DFT results

DD-RSH-CAM gives strontium replacing antimony in rhombohedral antimony(III) telluride (space group R-3m) a nearest-neighbour Sr–Te distance, charge state -1 of 3.23 Å and a Sr dopant offset from the lattice site at q = -1 of 0.01 Å.